Calculated properties

## CuCd2GaS4 in No. 8
r²SCAN shifted to the HSE06 gap results
computed E_onset − E_g: 0.03 eV
optical absorption edge at 10 μm⁻¹ (direct transitions only): 3.27 eV
absorption coefficient at 589 nm from direct transitions: 5.1 per μm
maximum theoretical PV efficiency for a 0.5-micrometer-thick absorber (direct absorption only): 31.3 %

## CsRbNaSb in No. 164
r²SCAN+rVV10 results
electron occupation of the 5p subshell per cesium atom: 6.0
occupied Cs 5p band center relative to the valence band maximum: -9.63 eV
electron occupation of the 4p subshell per rubidium atom: 6.0
occupied Rb 4p band center relative to the valence band maximum: -12.03 eV
electron occupation of the 5s subshell per antimony atom: 1.8
occupied Sb 5s band center relative to the valence band maximum: -7.25 eV

## BaLa2Ag3 in P4/mmm
r²SCAN results
electron occupation of the 4d subshell per silver atom: 9.8
E_F-referenced center of mass of the occupied Ag 4d partial DOS: -5.01 eV

## Y2Ga3Al in No. 8
r²SCAN results
intraband plasma frequency: 3.84 eV
rms electron group velocity at E_F: 4.81 ×10⁵ m/s
ρλ: 16.9 ×10⁻¹⁶ Ω m²
ħω_p,min: 3.45 eV
maximum plasma energy ħω_p: 4.49 eV
ρλ along the most favorable axis: 11.8 ×10⁻¹⁶ Ω m²

## Ba3GaAs3 in No. 62
r²SCAN+rVV10 results
m_e*: 0.43 m₀

## NaGdRe4O16·4H2O in No. 118
r²SCAN results
V_zz(Na): 0.36 ×10²¹ V/m²
Na-site field-gradient asymmetry parameter: 0.00
absolute value of eQV_zz/h at the sodium nucleus: 0.913 MHz
frequency of the uppermost Na NQR line: 0.456 MHz
V_zz(Gd): -9.65 ×10²¹ V/m²
Gd-site field-gradient asymmetry parameter: 0.62

## Na2MnNpS4 in No. 10
r²SCAN results
m_e* (DOS): 5.5 m₀
effective density of states in the conduction band at room temperature: 3.2e+20 per cm³
spacing of the two lowest conduction bands in the spin channel of the CBM: 0.02 eV
hole effective mass m_h*: 1.6 m₀
hole DOS effective mass: 3.5 m₀
effective density of states at the valence band edge at room temperature: 1.6e+20 per cm³

## YAg2InO4 in No. 164
r²SCAN results
electron occupation of the 5p subshell per indium atom: 0.7
occupied In 5p band center relative to the valence band maximum: -3.56 eV
electron occupation of the 2p subshell per oxygen atom: 5.0
occupied O 2p band center relative to the valence band maximum: -2.77 eV